First-principles data

- Sn3PbF8 in #221: WC hole effective mass (harmonic mean over directions) 2.833 m_e
- LuAlGa2O6 in #8: DFT (PBEsol) (remark: doubtful) hole effective mass (harmonic mean over directions) 0.878 m_e
- Mg3Cd3TeS5 in #157: DFT (PBE) hole effective mass (harmonic mean over directions) 0.463 m_e, alloy formation enthalpy from the P3m1 parent compounds MgCdS2 and MgCdTe2 10.29 meV per atom
- Li4Cd2SiGeO8 in #6: DFT (PBE) hole effective mass (harmonic mean over directions) 2.031 m_e
- BiPTa2O4S4 in #8: DFT (PBE) hole effective mass (harmonic mean over directions) 1.318 m_e
- InGaSe2 in P-3m1: r²SCAN+D4 hole effective mass (harmonic mean over directions) 0.221 m_e
- Ga3Al2AsSb4 in Cm: DFT (PBEsol) hole effective mass (harmonic mean over directions) 0.088 m_e
- Zn3Cd5S4Se2Te2 in #8: DFT (PBEsol) (remark: doubtful: the gap is so narrow that the bands may be inverted) hole effective mass (harmonic mean over directions) 0.179 m_e
- Al4PAsSb2 in #160: DFT (PBE) hole effective mass (harmonic mean over directions) 0.227 m_e, GH 34.02 GPa, Young's modulus E in the Hill approximation 85.57 GPa, elastic stiffness c11 108.4 GPa, elastic stiffness c12 34.88 GPa
- ordered Sb2S1.5Te1.5 in #12: DFT (PBE) (remark: doubtful: the gap is so narrow that the bands may be inverted) hole effective mass (harmonic mean over directions) 0.184 m_e
- WMoS2Te2 in #8: DFT-LDA hole effective mass (harmonic mean over directions) 0.962 m_e
- In8SeS7 in Cm: DFT (PBEsol) hole effective mass (harmonic mean over directions) 0.309 m_e, alloy formation enthalpy from the Pnnm parent compounds InS and InSe 2.456 meV per atom
- CsK3Ag4Ti2Te8 in #38: DFT (r2SCAN) hole effective mass (harmonic mean over directions) 0.440 m_e, alloy formation enthalpy from the P42/mcm parent compounds Cs2Ag2TiTe4 and K2Ag2TiTe4 2.834 meV per atom
- In3Al2GaN6 in #157: DFT (PBEsol) hole effective mass (harmonic mean over directions) 0.339 m_e, GH 73.89 GPa, Young's modulus E in the Hill approximation 192.0 GPa, largest normal-mode wavenumber at the simulation cell's Brillouin-zone center 698.2 1/cm, alloy formation enthalpy from the P3m1 parent compounds InGaN2 and InAlN2 -0.794 meV per atom
- SiGe5N8 in I-4: DFT (r2SCAN) (remark: doubtful) hole effective mass (harmonic mean over directions) 1.482 m_e
- MgCdZn2Se4 in Pm: DFT (PBE) hole effective mass (harmonic mean over directions) 0.322 m_e, alloy formation enthalpy from the P3m1 parent compounds CdZnSe2 and MgZnSe2 0.086 meV per atom
- ordered In0.5Ga0.5S in #31: DFT (r2SCAN) hole effective mass (harmonic mean over directions) 0.731 m_e
- GeP in #12: PBE+D3 hole effective mass (harmonic mean over directions) 0.182 m_e
- Cd4HgZnSe3Te3 in #8: AM05 (remark: doubtful: the gap is so narrow that the bands may be inverted) hole effective mass (harmonic mean over directions) 0.108 m_e
- α-GeSe: DFT (PBE) (remark: doubtful) hole effective mass (harmonic mean over directions) 0.317 m_e
- Na2TaNbS6 in #146: DFT-LDA hole effective mass (harmonic mean over directions) 0.846 m_e
- ordered PbS0.8Se0.2 in #166: DFT (PBE) (remark: doubtful) hole effective mass (harmonic mean over directions) 0.143 m_e
- WMoTe4 in Cm: GLLB-SC hole effective mass (harmonic mean over directions) 1.480 m_e
- 2H ε-GaSe, sheet, 2 layers: GLLB-SC hole effective mass (harmonic mean over directions) 2.067 m_e